Simulation summary

We ran LDA on the (11-20) surface of AuCu2 (P-3m1) (5.4 Å film) and found that its surface formation energy is 1.6 J/m2.